DFT (PBEsol) gives Pb2SnHgTe4 (Imm2) (remark: doubtful) a N(E) within ~0.4 eV of EF of 0.256 states/eV per atom.

DFT (PBE) predicts that In3Na5O4 (Pmm2) (-1% uniaxial strain along [010]) has a N(E) within ~0.4 eV of EF of 0.127 states/eV per atom, an energy difference ΔE with respect to the unstrained lattice of 0.229 meV per atom and a tension-positive uniaxial stress of -0.337 GPa.

DFT (PBEsol) gives Ti2CN (P-3m1) a N(E) within ~0.4 eV of EF of 0.289 states/eV per atom.

DFT (r2SCAN) predicts that Pt2AgCuAl12 (P3m1) (at 20 GPa) has a N(E) within ~0.4 eV of EF of 0.300 states/eV per atom.

DFT (PBEsol) predicts that TaNbCo4 (R-3m) (+4.5% biaxial strain in the (0001) plane) has a N(E) within ~0.4 eV of EF of 1.555 states/eV per atom, a near-EF spin polarization of -13.14 %, a maximum local spin moment of 0.791 μ_B and a ⟨σ∥⟩ (tension positive) of 17.65 GPa.

DFT (PBEsol) gives WMo3N4 (P63mc) a N(E) within ~0.4 eV of EF of 0.400 states/eV per atom.

WC predicts that Fe8CuNi3 (P-3m1) (remark: doubtful) has a N(E) within ~0.4 eV of EF of 1.481 states/eV per atom, a near-EF spin polarization of 1.49 % and a maximum local spin moment of 2.270 μ_B.

r2SCAN+SOC gives TiTaSi2 (Pm) (at 5 GPa) a N(E) within ~0.4 eV of EF of 0.480 states/eV per atom.